Simulation summary

| Crystal | Symmetry | Functional | Remark | Mixing enthalpy with respect to Fm-3m ThAs and Fm-3m ScAs [meV atom⁻¹] |
|---|---|---|---|---|
| As4ScTh3 | Pm-3m, #221 | r2SCAN | doubtful | 70.57 |